Within HSE, a S<sub>O</sub>-V<sub>O</sub> pair in monoclinic HfO<sub>2</sub> (P2<sub>1</sub>/c, #14) (on the O site with 3 Hf neighbours at a mean 2.08 Å and the O site with 3 Hf neighbours at a mean 2.08 Å, net spin 1 μB at charge +3 and 0 μB at charge +2, in a metastable form at charge +3) (remark: it has rearranged away from the named sites; one charge is never the lowest (negative U); the carrier changes its orbital on the way; such barriers missed their lab check, and real ones can be far lower) is found to have a classical activation energy for electron capture at charge +3, from the CC diagram of 2.36 eV.